Simulation summary

Ta (Im-3m), freestanding 1.24-nm-diameter nanowire oriented along the [111] direction, resolved by projection on spheres around the atoms, axial current, 300 K, 19 atoms in the 1D unit cell
functional: r2SCAN meta-GGA
remark: magnetic here, unlike the bulk, perhaps spuriously; functionals differ widely on its moments
share of the ballistic conductance (on the undercoordinated atoms): 74.0 %

an O vacancy near the interface of amorphous SiO2 on amorphous InGaZnO4 (model 2), 0.5 Å into the amorphous SiO2 from interface 2, total charge +2, reaction: H in the O vacancy + H on a nearby anion → the vacancy + H2
functional: HSE06 hybrid DFT
remark: one path at one site in one model; the reactants have a lower arrangement; not checked against measurements
forward barrier: 0.28 eV
reaction energy (final less initial state): -0.30 eV

Ta(NtBu)(NEt2)3 adsorbed on bare MgO(100), coverage 0.57 × 10¹⁴ cm⁻², molecular state
functional: r2SCAN+rVV10
net Bader charge on the adsorbate: -0.14 e
vacuum level shift on adsorption: -0.28 eV

c-In2O3, substitutional Ca impurity at the In site, charge +1, spin 1, on the In site with 6 O at a mean 2.18 Å, about Ci symmetry, nucleus: O with 4 In at 2.12 to 2.25 Å, 2.73 Å from the atom with the most spin, mean of 2 alike
functional: HSE06 hybrid DFT
remark: a lower, rearranged state exists
net p spin on the atom (in its PAW sphere): 0.076 electrons

SiOₓ glass (x = 1.75, simulated as Si40O70), reaction Si-O + H2O → Si-OH + H-O of one molecule with one Si-O bond, representative scissile bond of 1.62 Å, attacked Si center 4-fold coordinated by O, departing O 2-fold by Si with a bond angle of 125°
functional: transition-state theory on r2SCAN+rVV10
remark: not checked against measurements; the glass is a bond-switching model; the highest of 2 saddles; no tunnelling or back reaction
log10 of the prefactor in s⁻¹ (including the zero-point term, 900 °C): 11.4

2×1-reconstructed Si(100) slab with both atoms of every dimer singly H-terminated, C atom (in C6H10; bonded to 2 H and 2 C; one of 2 alike) of reacted 3-hexyne (inserted into a surface Si-Si bond), surface coverage 0.85 nm⁻²
functional: PBEsol ΔSCF on r2SCAN+rVV10 geometries
remark: other products may be lower
core-level C 1s binding energy (from the vacuum level of the adsorbate-free surface, calibrated to one measured line): 289.54 eV

conversion of adsorbed Al(CH3)2BrCl and adsorbed ScBr2 into adsorbed Al(CH3)BrCl and adsorbed Sc(CH3)Br2 on Al/Sc-terminated Al3Sc(111)
functional: harmonic transition-state theory on RPBE//rev-vdW-DF2
remark: the saddle is only one stage's, and another may be higher; DFT didn't follow the whole path
log10 of the forward rate constant in s⁻¹ (200 °C, per site at unit coverages): 2.2
log10 of the forward rate constant in s⁻¹ (300 °C, per site at unit coverages): 4.1
log10 of the forward rate constant in s⁻¹ (400 °C, per site at unit coverages): 5.4
log10 of the backward rate constant in s⁻¹ (300 °C, per site at unit coverages): 2.2

2H polytype of MoSe2 (P63/mmc) with niobium replacing 12.5% of the molybdenum (2.0×10²¹ dopant atoms per cm³), neutral dopants periodically arranged in the layered bulk, cell fixed to the undoped r2SCAN+rVV10 one, spin-orbit interaction omitted
functional: LAK on r2SCAN+rVV10 geometries
remark: not checked against measurements
Fermi level below the valence band edge (undoped host with as many holes in rigid bands): 0.464 eV
density of states at the Fermi level (undoped host with as many holes in rigid bands): 1.3e+22 per eV per cm³

rutile SnO2 (P42/mnm), Hf on Sn's site, neutral, 1e20 defects/cm³
functional: PBEsol (partly with r2SCAN force constants) + T-matrix and Boltzmann transport
remark: the same calculation in r2SCAN missed its lab check
mean phonon-defect scattering rate from the force-constant change alone (1.5 THz): 0.14 ns⁻¹
mean phonon-defect scattering rate from the force-constant change alone (2 THz): 1.1 ns⁻¹
mean phonon-defect scattering rate from the force-constant change alone (3 THz): 29 ns⁻¹
mean phonon-defect scattering rate from the force-constant change alone (4 THz): 12 ns⁻¹
mean phonon-defect scattering rate from the force-constant change alone (6 THz): 9.3 ns⁻¹
mean phonon-defect scattering rate from the force-constant change alone (8 THz): 25 ns⁻¹

(0001) face of 4H-SiC with each surface silicon capped by a single OH group, band of the Si-C stretch of CH3 bonded to Si (mixed with the rock of CH3 bonded to Si; 2 modes per cell) at the reacting site after the step O-H* + SiMe3(NMe2) → O-SiMe3* + HNMe2, cell area 1.0 nm²
functional: DFT (PBEsol)
remark: not checked against measurements; an idealized termination; the product may have lower forms
infrared intensity (per cell, field normal to the surface): 0.2 km/mol

polar orthorhombic (Pca21) ZrO2 with Ti on 25% of the cation sites, stress-free, one quasi-random Zr24Ti8O64 cell, lowest unconstrained path found for polarization reversal in 32 formula units
functional: HSE06 on r2SCAN+rVV10 geometries
computed band gap (at the transition state): 4.90 eV

Ir adatom (single) on Ir(111), top layer Ir_3In in composition
functional: transition-state theory on r2SCAN+rVV10
remark: not checked against measurements; the added element's arrangement is assumed; the prefactor is assumed, and may be tenfold off
rate per path of exchange with a surface atom (25 °C): 1.2e-08 s⁻¹
rate per path of exchange with a surface atom (100 °C): 0.00012 s⁻¹
rate per path of exchange with a surface atom (250 °C): 4.8 s⁻¹
rate per path of exchange with a surface atom (400 °C): 1700 s⁻¹

an O vacancy with added 2 H near the interface of amorphous Al2O3 on amorphous InGaZn4O7, 0.2 Å into the amorphous InGaZn4O7 from interface 2
functional: r2SCAN meta-GGA
remark: one site in one model; a lower structure may be missing; includes a wider rearrangement of the stack; not checked against measurements
binding energy (positive if bound) relative to 2 separate atoms of interstitial H 6.9 Å into the amorphous InGaZn4O7 (Fermi level at the CBM of amorphous InGaZn4O7): -0.35 eV

electron-induced cleavage of a free HfH3(SH) molecule into neutral HfH3, the SH⁺ fragment ion and 2 outgoing electrons
functional: CCSD(T)//ωB97X-D3(BJ)
remark: not checked against measurements
thermochemical threshold energy at 0 K: 14.68 eV

clean (10-10) surface of GaN, surface N atom (bonded to 3 Ga, and to In of the adsorbate; level with the adsorbate-free surface's top heavy atom) beside reacted InMe3 (split into CH3In (on Ga and N), CH3 (on N) and CH3 (on Ga)), surface coverage 1.01 nm⁻²
functional: r2SCAN ΔSCF on r2SCAN+rVV10 geometries
remark: its lab check passed, but had no case like this; other products may be lower
core-level N 1s binding energy (from the vacuum level of the adsorbate-free surface, calibrated to one measured line): 401.77 eV
core-level N 1s binding-energy shift (relative to the substrate's own line): -0.02 eV
initial-state part of the N 1s shift (relative to the substrate's own line): 0.07 eV
final-state (screening) part of the N 1s shift (relative to the substrate's own line): -0.09 eV

α-cristobalite SiO2(101) surface with 4.9 single silanol groups per nm², N atom (in C12H29HfN3; bonded to 2 C and Hf; N-C 1.38 to 1.46 Å, N-Hf 2.10 Å) of the adsorbed product of the step O-Hf(NEt2)3* + H → O-Hf(NEt2)2(NEtCHMe)* + H2 (earlier: Hf(NEt2)4 binds at O-H and loses NEt2 as HNEt2), surface coverage 0.61 nm⁻²
functional: HSE06 ΔSCF on r2SCAN+rVV10 geometries
remark: its lab check passed, but had no case like this; the product may have lower forms
core-level N 1s binding energy (from the vacuum level of the adsorbate-free surface, calibrated to one measured line): 403.35 eV

MoCl5(ads) → MoCl4(ads) + Cl(ads) on the Mo(321) surface
functional: r2SCAN+rVV10//rev-vdW-DF2
remark: this method puts whole depositions too far uphill
reaction energy (each species adsorbed separately): -1.27 eV

amorphous indium gallium zinc oxide with an atomic ratio of In:Ga:Zn = 4:2:3, Ga atom (bonded to 4 O at 1.81 to 1.97 Å), pristine structure from quench run 5
functional: LAK on r2SCAN geometries
remark: such values missed their lab check; a learned potential made the glass
quadrupole coupling C_Q of ⁷¹Ga: 17.3 MHz

gas-phase reaction Al(CH3CH(CH3)O)(CH3)2 + SiH3OH → Al(CH3CH(CH3)O)(OSiH3)(CH3) + CH4, second reactant: a molecular model of a lone silanol, in its smallest model; surface modeled: silica
functional: transition-state theory with Eckart tunneling on PBE0-D3(BJ)//ωB97X-D3(BJ)
remark: not checked against measurements; overstated, as the saddle lies below the reactants
log10 of the rate constant in cm³ molecule⁻¹ s⁻¹ (100 °C, high-pressure limit): -12.5
log10 of the rate constant in cm³ molecule⁻¹ s⁻¹ (200 °C, high-pressure limit): -13.2
log10 of the rate constant in cm³ molecule⁻¹ s⁻¹ (300 °C, high-pressure limit): -13.6
log10 of the rate constant in cm³ molecule⁻¹ s⁻¹ (400 °C, high-pressure limit): -13.9

Al5W (P6322)
functional: RPBE + Boltzmann transport
remark: the same calculation in r2SCAN missed its lab check
electron mean free path at 295 K, as ρλ over the phonon-limited resistivity (along a): 21.5 nm
electron mean free path at 295 K, as ρλ over the phonon-limited resistivity (along c): 18.8 nm
current-weighted electron mean free path at 295 K (along a): 22.1 nm
current-weighted electron mean free path at 295 K (along c): 20.9 nm

exchange reaction BBr3(g) + SiH2Cl2(g) → BBr2Cl(g) + SiH2BrCl(g)
functional: ωB97M-V//ωB97X-D3(BJ)
remark: not checked against measurements
reaction enthalpy at 298 K: -6.3 kJ/mol
Gibbs energy of reaction at 100 °C and 1 bar: -12.0 kJ/mol
Gibbs energy of reaction at 200 °C and 1 bar: -13.5 kJ/mol
Gibbs energy of reaction at 300 °C and 1 bar: -15.1 kJ/mol
Gibbs energy of reaction at 400 °C and 1 bar: -16.7 kJ/mol

the reaction SiHCl* → SiCl* + H* on Si-terminated NbSi2(10-12)
functional: rev-vdW-DF2
Si-H distance in the transition state (breaking bond): 1.94 Å
magnitude of the transition state's imaginary frequency (rigid slab): 365 cm-1
net Bader charge on the adsorbate in the transition state: -0.47 e
zero-point correction to the forward barrier: -0.05 eV

adatom of O on free-standing monolayer WS2 (2H) under 2% biaxial compression
functional: rev-vdW-DF2
remark: not checked against measurements
binding energy of the free neutral atom to the sheet (positive if bound): 3.47 eV

HfZrO4 (Pc), Ti on Hf's site, polar orthorhombic phase, Hf and Zr in alternate (001) planes, charge +2, spin 1, about C1 symmetry, nucleus: Ti with 7 O at 1.90 to 2.21 Å, part of the defect, 2.21 Å from the atom with the most spin
functional: r2SCAN on HSE06 geometries
remark: transition-metal guests' couplings missed their lab check; a lower, rearranged state exists; much of the isotropic part may be the PAW potential's error; the orbital term is left out, and may be large; in a test radical the isotropic part was over 25% off the all-electron value
isotropic ⁴⁷Ti hyperfine coupling a: 4.96 MHz